Compound	Space group	Case	Functional	Remark	Substitution energy E_sub [eV]
YScRhNi	F-43m, no. 216	substitutional Ti impurity at the Sc site, 1 of 8 replaced	r2SCAN+SOC	doubtful: it includes the strain energy of another functional's geometry	0.7
Y3RuO7	C2221, no. 20	substitutional Ir impurity at the Ru site, 1 of 4 replaced	DFT-r2SCAN	not the ground state; doubtful	1.4
Li3TaSSe3	R3m, no. 160	substitutional As impurity at the Se site, 1 of 12 replaced	DFT-r2SCAN	-	2.7
BaYAgTe3	Cmcm, no. 63	substitutional Sr impurity at the Ba site, 1 of 6 replaced	DFT-r2SCAN	-	0.5
La2Ni3CuAs4	P-4m2, no. 115	substitutional Au impurity at the Cu site, 1 of 4 replaced	DFT-r2SCAN	-	0.4
Cu3AsSe4	I-42m, no. 121	substitutional Ta impurity at the Cu site (site 2 of 2), 1 of 15 replaced	DFT-r2SCAN	-	-0.6
HfCrAs	P31m, no. 157	substitutional Fe impurity at the Cr site, 1 of 9 replaced	SevenNet-0 (machine-learned potential)	-	-0.2
Sr-hardystonite (Sr2ZnSi2O7)	-	substitutional Mg impurity at the Zn site, 1 of 4 replaced	DFT-r2SCAN	-	-2.7
Y3NiAlS7	P63, no. 173	substitutional Cl impurity at the S site (site 3 of 3), 1 of 14 replaced	PET-OMat-S (machine-learned potential)	-	-0.8
Sc2Ru3Sn	P-3m1	Ag substituting for Ru (next to 6 Sc and 2 Sn), 1 in 18	DFT-PBEsol	doubtful	0.2
NbS3-I	P-1	Ge substituting for S (site 4 of 6), 1 in 24	DFT-HSE06	doubtful: it includes the strain energy of another functional's geometry	2.5
ordered Hg0.5Zn0.5C2N2S2	P1, no. 1	substitutional Te impurity at the S site, 1 of 8 replaced	DFT-HSE06	doubtful: it includes the strain energy of another functional's geometry	0.6